First-principles data

Calculations on a Ga atom (bonded to 4 O; 2.90 Å from the defect) at interstitial H (charge -1; as a hydroxyl; nearest metals Ga at 2.4 Å, In at 2.6 Å, Ga at 2.7 Å, Ga at 2.9 Å and Zn at 3.1 Å) in a-InGaZnO4 obtained at a quenching rate of 3 K ps⁻¹ with r2SCAN meta-GGA (remark: not checked against measurements; a learned potential made the glass; metals trap two of the electrons, and in HSE06 such forms are almost never as stable as charge +1; without the cell's charged background, about 0.2 eV higher per unit of positive charge; with the core hole its sign may differ) yield a Ga 1s binding energy shift in the initial-state approximation, relative to the Ga mean in the pristine film of -0.08 eV and an initial-state Ga 1s core-level binding energy shift relative to the same atom in the defect-free structure of -0.05 eV.